Computed values

At the SCAN level, CsCu (Pm-3m, No. 221) shows a theoretical min. direct gap of 0.814 eV.

At the SCAN+rVV10 level, RbCsMgBrCl3 (I4mm) (+2% biaxial strain in the (001) plane) shows a theoretical min. direct gap of 5.325 eV.

At the r2SCAN+D3(BJ) level, HfSn2Se6 (R-3) (+3.6% uniaxial strain along [11-20]) shows a theoretical min. direct gap of 0.628 eV.

At the SOGGA level, CsMgH2F (P4/mmm, No. 123) shows a theoretical min. direct gap of 2.653 eV.